crystal & space group & system & theory & remark & r2SCAN final-state (FS) energy of H$_2$O split into neighbouring adsorbates [eV] \\
\hline
hexagonal Hf$_2$Ni$_3$Si (11$\bar{2}$0) surface & P6$_3$/mmc, No. 194 & - & r2SCAN & on (11−20), next to Hf and Ni & -2.37 \\
TiTaN & P3m1 & (01-11) surface & r2SCAN & on the TaN side of (01−11), O next to Ta, H to Ta and Ti & -2.72 \\
Ti2WGa & P4/mmm & (001) surface & r2SCAN & on the Ti side of (001), O next to Ti, H to Ti and W & -2.68 \\
orthorhombic Hf$_2$ZrAlN (1 3 0) surface & Cmcm, No. 63 & - & r2SCAN & on (130), O next to Hf and Zr, H to Al, Hf and Zr & -2.88 \\
Nb5Co & Cmmm & (010) surface & r2SCAN & on the NbCo side of (010), O next to Co and Nb, H to Co & -2.66 \\
orthorhombic ScCoSn (1 0 1) surface & Pnma, No. 62 & - & r2SCAN & on (101), next to Co and Sc & -2.00 \\
hexagonal Cr$_3$AlC$_2$ (10$\bar{1}$0) surface & P6$_3$/mmc, No. 194 & - & r2SCAN & on (10−10), next to Cr & -0.82 \\
hexagonal ZrTa$_2$AlC$_2$ (10$\bar{1}$0) surface & P6$_3$/mmc, No. 194 & - & r2SCAN & on (10−10), O next to Ta, H to Al and Ta & -1.97 \\
orthorhombic LaCoGe$_2$ (1 3 1) surface & Cmcm, No. 63 & - & r2SCAN & on (131), O next to La, H to Ge & -1.18 \\
orthorhombic HfPd$_5$ (1 3 1) surface & Cmmm, No. 65 & - & r2SCAN & on (131), O next to Hf, H to Pd & -1.78 \\
tetragonal MnNi$_2$ (1 1 6) surface & I4$_1$/amd, No. 141 & - & r2SCAN & on (116), next to Mn and Ni & -1.44 \\
tetragonal ScZr$_4$N$_5$ (0 0 1) surface & I4/m, No. 87 & - & r2SCAN & on (001), O next to Zr, H to N & -0.93 \\
hexagonal ThRu$_3$B$_2$ (11$\bar{2}$1) surface & P6/mmm, No. 191 & - & r2SCAN & on (11−21), O next to Th, H to Ru & -2.14 \\
orthorhombic ScMg$_3$Au$_2$ (0 1 0) surface & Pmc2$_1$, No. 26 & - & r2SCAN & on (010), O next to Mg, H to Au & -1.91 \\
D019 MoIr$_3$ (0001) surface & - & - & r2SCAN & on (0001), O next to Mo, H to Ir & -1.03 \\
tetragonal Ta$_4$N$_5$ (0 0 1) surface & I4/m, No. 87 & - & r2SCAN & on (001), O next to Ta, H to N & -1.29 \\
orthorhombic ZrTa$_2$B$_4$ (1 1 2) surface & Immm, No. 71 & - & r2SCAN & on (112), O next to Ta, H to B, Ta and Zr & -2.11 \\
cubic CuSe$_2$ (1 0 0) surface & Pa$\bar{3}$, No. 205 & - & r2SCAN & on (100), O next to Cu, H to Se & 1.40 \\
tetragonal BaPdIn$_2$Sn (1 1 2) surface & I4mm, No. 107 & - & r2SCAN & on the Pd side of (112), O next to Ba and In, H to Pd & -0.48 \\
monoclinic Pd$_5$B$_2$ (1 1 $\bar{1}$) surface & C2/c, No. 15 & - & r2SCAN & on (11−1), O next to B and Pd, H to Pd & -1.42 \\
Hf8N5 & P-4m2 & (001) surface & r2SCAN & on the Hf2N side of (001), next to Hf & -2.60 \\
HfTi2N3 & Immm & (103) surface & r2SCAN & on (103), O next to Hf, H to N & -1.18 \\
orthorhombic TaWB (1 1 1) surface & Cmcm, No. 63 & - & r2SCAN & on (111), O next to Ta, H to Ta and W & -2.13 \\
ScZrC2 & R-3m & (10-14) surface & r2SCAN & on (10−14), O next to Sc, H to C & -1.08 \\
hexagonal Ta$_5$Si$_3$N (11$\bar{2}$2) surface & P6$_3$/mcm, No. 193 & - & r2SCAN & on (11−22), O next to Ta, H to N & -1.10 \\
tetragonal NiBe$_3$ (1 1 0) surface & I4/mmm, No. 139 & - & r2SCAN & on (110), O next to Be, H to Be and Ni & -2.46 \\
monoclinic Hf$_5$ZrN$_5$ (0 1 0) surface & C2/m, No. 12 & - & r2SCAN & on (010), next to Hf & -2.93 \\